{"compound": "ordered TiVGe0.5Si3.5", "space_group": "C2", "method": "PBE", "formation energy [eV per atom]": -0.47}
{"compound": "B2C4Sc3Zr", "space_group": "Amm2", "method": "LAK", "remark": "doubtful: it includes the strain energy of another functional's geometry", "formation energy [eV per atom]": -0.67}
{"compound": "Co5Ge5Ni3Si3", "space_group": "Pm", "method": "SevenNet-0 (machine-learned potential)", "formation energy [eV per atom]": -0.37}
{"compound": "corundum-type titanium(III) oxide", "method": "PBEsol", "remark": "doubtful: it includes the strain energy of another functional's geometry", "formation energy [eV per atom]": -3.03, "measured": "formation enthalpy = -1520.9 kJ/mol (β, 298 K)"}
{"compound": "ordered W0.5Mo0.5TeSe", "space_group": "Pm", "method": "optB88-vdW", "remark": "doubtful: it includes the strain energy of another functional's geometry", "formation energy [eV per atom]": -0.32}
{"compound": "Sn2W", "space_group": "P6_222", "method": "vdW-DF-cx", "remark": "doubtful: it includes the strain energy of another functional's geometry", "formation energy [eV per atom]": 0.52}
{"compound": "TaNi3", "space_group": "Pmmn", "method": "SevenNet-0 (machine-learned potential)", "formation energy [eV per atom]": -0.38}
{"compound": "HfTaSi", "space_group": "Amm2", "method": "WC", "formation energy [eV per atom]": -0.37}